First-principles data

O_i in a-In-Ga-O (In:Ga = 1:1), at a site where it rests at charge 0 as a peroxide ion, with O bonded to In at 2.19 Å, In at 2.24 Å, Ga at 2.33 Å, and O bonded to Ga at 1.87 Å, In at 2.36 Å | r2SCAN (remark: a learned potential made the glass; not checked against measurements, and a related check on crystals missed; a single hole may be bound too weakly; one site in one model) | effective correlation energy U_eff: 0.04 eV
V_O near the interface of HfO2/SiO2 on Si0.5Ge0.5(001) pseudomorphically strained to Si, 0.1 Å into the amorphous SiO2 from interface 1, the upper (001) face of Si0.5Ge0.5 against SiO2, at a site bonded to 2 Si | r2SCAN (remark: one site in one model; not converged with the cell's size; the same calculation in HSE06 missed its lab check) | U_eff (q = -1): -1.65 eV
N on O's site in amorphous In-Zn oxide (In:Zn = 2:1), mean over 3 sites with 3 In around the replaced O | HSE06 (remark: a learned potential made the glass; not checked against measurements, and a related check on crystals missed; a single hole may be bound too weakly) | effective correlation energy U_eff: 0.10 eV
substitutional N at the O site in a-InGaZnO with In:Ga:Zn = 1:1:2, O site, defect-free cell: d(O–In) = 2.04, 2.17 Å, d(O–Zn) = 2.07, 2.10 Å | HSE06 (remark: a learned potential made the glass; not checked against measurements, and a related check on crystals missed; a single hole may be bound too weakly; one site in one model) | effective correlation energy U_eff: -0.42 eV
oxygen interstitial in a-InGaZnO4, site forming a peroxide in charge state 0, one O bonded to two Ga (1.91 and 2.08 Å), the other to Zn (2.00 Å) and In (2.17 Å) | DD-PBE0 (remark: a learned potential made the glass; not checked against measurements, and a related check on crystals missed; a single hole may be bound too weakly; one site in one model; includes a lasting rearrangement of the glass; a lower form of another sort isn't counted) | effective correlation energy U_eff: -1.09 eV
self-trapped hole center in the peroxide configuration (q = +2) in amorphous In-Ga-Zn oxide (1:4:1 cation ratio), localized within a few Å of an O site at the valence band maximum, originally coordinated by Ga, Zn and In at 1.82, 2.00 and 2.12 Å, respectively | r2SCAN (remark: a learned potential made the glass; not checked against measurements, and a related check on crystals missed; a single hole may be bound too weakly; one site in one model; the holes would rather be in the valence band) | effective correlation energy U_eff: 0.40 eV
interstitial O2 molecule in a-InGaZnO of composition In:Ga:Zn = 3:1:2, cavity-adjacent site, triplet η¹-O2 on Zn when q = 0, r(Zn–O) = 2.45 Å, terminal O not metal-coordinated | DD-PBE0 (remark: a learned potential made the glass; not checked against measurements, and a related check on crystals missed; one site in one model; includes a lasting rearrangement of the glass) | effective correlation energy U_eff: -0.06 eV
interstitial O2 molecule in a-InGaZnO of composition In:Ga:Zn = 4:1:1, site bordering a void, geometry at charge 0: spin-triplet O2, one O without metal bonds, the other with d(O–In) = 2.48 Å | HSE06 (relaxed in HSE06) (remark: a learned potential made the glass; not checked against measurements, and a related check on crystals missed; one site in one model; includes a lasting rearrangement of the glass) | effective correlation energy U_eff: 0.33 eV
one N atom replacing one O atom in a-Ga2O3, at the oxygen site whose three bonds to gallium measured 1.86, 1.90 and 1.92 Å before defect formation | HSE06 (remark: a learned potential made the glass; not checked against measurements, and a related check on crystals missed; a single hole may be bound too weakly; one site in one model) | effective correlation energy U_eff: -0.24 eV
substitutional N at the O site in a-InGaZnO with In:Ga:Zn = 1:1:4, at an O position whose bonds to Zn were 1.94, 1.99, 2.01 and 2.02 Å long before the defect was created | HSE06 (remark: a learned potential made the glass; not checked against measurements, and a related check on crystals missed; a single hole may be bound too weakly; one site in one model; may include the glass's own relaxation; includes a lasting rearrangement of the glass) | effective correlation energy U_eff: 0.02 eV
STHs (O-O peroxide defect, q = +2) in a-In-Zn-O (In/Zn = 1/2), on atoms within a few Å of an O site at the top of the valence band, originally bonded to Zn at 1.91 Å, Zn at 2.00 Å, In at 2.11 Å, Zn at 2.40 Å | HISS (remark: a learned potential made the glass; not checked against measurements, and a related check on crystals missed; a single hole may be bound too weakly; one site in one model) | effective correlation energy U_eff: -0.60 eV
interstitial O in amorphous In-Ga-Zn oxide (In:Ga:Zn = 10:1:1), at a site where it rests at charge 0 as a peroxide ion, with O bonded to In at 2.13 Å, In at 2.20 Å, and O bonded to In at 2.14 Å, In at 2.29 Å, In at 2.47 Å | DD-PBE0 (remark: a learned potential made the glass; not checked against measurements, and a related check on crystals missed; a single hole may be bound too weakly; one site in one model) | effective correlation energy U_eff: -0.11 eV